crystal & symmetry & theory & remark & mixing energy relative to Y2Fe2CSi2 and La2Fe2CSi2 in the C2/m structure [meV per atom] \\
\hline
LaYFe2CSi2 & #8 & OFR2 & doubtful: it includes the strain energy of another functional's geometry & 25.95 \\